Y2SnAlC in P4/mmm, tetragonal
functional: PBEsol
remark: without LO-TO splitting
highest optical phonon frequency at Γ: 702 cm-1

LiCa2AgCl6 in R3, rhombohedral
functional: PBEsol
remark: doubtful
direction-averaged hole mass mh (harmonic mean): 3.484 m_0

CaSn2Se3 in Immm, orthorhombic
functional: r2SCAN+D3(BJ)
remark: doubtful: it includes the strain energy of another functional's geometry
ΔEf: -1.05 eV/atom

NaCaHgSb in F-43m
functional: HSEsol
calculated lowest direct bandgap: 0.642 eV

TiSnTe4 in P3m1, trigonal
functional: LDA
average DOS within approximately ±0.2 eV of the Fermi level: 0.608 states/eV per atom

Li2CdGeSe2Te2 in Fmm2, +2% biaxial strain in the (010) plane
functional: PET-OMat-S+D3(BJ) (machine-learned potential)
softest optical mode frequency at q = 0 (negative if unstable): 37.49 cm-1

Li2GeSSe2 in Imm2, orthorhombic
functional: optB88-vdW
me*: 0.39 m_0

ordered Sn0.125Ge0.625Si0.25 in Cmm2, orthorhombic, biaxially strained by +4.5% in the (001) plane, cell otherwise fixed
functional: GFN1-xTB (tight binding)
average DOS within approximately ±0.2 eV of the Fermi level: 0.053 states/eV per atom
strain energy Es: 43.42 meV atom⁻¹
average in-plane stress (tensile positive): 5.535 GPa

Ta3Ti5 in P4/mmm, tetragonal
functional: PBEsol
remark: doubtful: it relaxed to a cell whose proportions differ from the given one's by over 8%
average DOS within approximately ±0.2 eV of the Fermi level: 1.954 states/eV per atom

Sc3ZrO in Pm-3m, cubic
functional: OFR2
average volume per atom: 18.2 Å^3/atom

chlorofluoromethane (CH2ClF) in P2_1, monoclinic, pressure: 2 GPa
functional: HSE06+D3
maximum first-shell C–neighbour separation r_max: 1.084 angstrom
change in cell volume: -16.08 %

Ag3InAl6 in P-3m1, trigonal
functional: PBEsol
softest optical mode frequency at q = 0 (negative if unstable): -30.02 cm-1

NaTlS in P3m1, trigonal
functional: MACE-MPA-0 (machine-learned potential)
average volume per atom: 28.7 Å^3/atom

VInF3 in Pm-3m, cubic, (111) in-plane biaxial strain of -1%
functional: PBEsol+U
total magnetic moment per atom: 0.00 μB/atom

In5AlSb6 in P3m1, trigonal
functional: r2SCAN
softest optical mode frequency at q = 0 (negative if unstable): 23.63 cm-1

AlInSi2O7 in C2, monoclinic
functional: r2SCAN
ρ: 4.384 g/cc
average nearest-neighbor distance ⟨dNN⟩: 1.692 angstrom
cell length a: 6.403 angstrom
length of lattice vector b: 8.175 angstrom
length of lattice vector c: 4.598 angstrom
lattice angle β of the conventional cell: 102.7 degrees